r2SCAN+rVV10 run on C11H9F2NO2 (space group P-1) finished: m*h,b = 1.9 m₀, hole effective mass at 8° from the a* axis = 7.7 m₀
DFT-r2SCAN run on lanthanum lutetium sulfide (LaLuS3) (space group Cmcm) finished: hole effective mass along c = 0.33 m₀, hole effective mass along the a axis = 1.2 m₀, m*h,b = 1.3 m₀
DFT-r2SCAN run on Mg2ZnO3 (space group Cc) finished: effective mass of holes along c* = 1.4 m₀, hole effective mass along the a axis = 6.3 m₀, m*h,b = 28 m₀
r2SCAN+U run on triiron tetraoxide (Fe3O4) (space group Imma) finished: hole effective mass along c = 1.5 m₀, m*h,b = 4.3 m₀, hole effective mass along the a axis = 7.7 m₀
DFT-r2SCAN run on kalistrontite (potassium strontium sulfate) finished: hole effective mass mh* in the (001) plane = 5.5 m₀, hole effective mass along c = 28 m₀
r2SCAN+rVV10 run on lead telluride (PbTe2) (space group Pnnm) finished: m*h,b = 0.22 m₀, hole effective mass along c = 1.1 m₀, hole effective mass along the a axis = 1.2 m₀
r2SCAN+rVV10 run on sodium calcium neptunium selenide (Na2CaNpSe4) (space group P2/m) finished: m*h,b = 0.57 m₀, hole effective mass along the a axis = 3.7 m₀
r2SCAN+rVV10 run on rubidium gold zirconium telluride (Rb2Au2ZrTe4) (space group C222) finished: m*h,b = 0.41 m₀, hole effective mass along the a axis = 1.1 m₀, hole effective mass along c = 2.7 m₀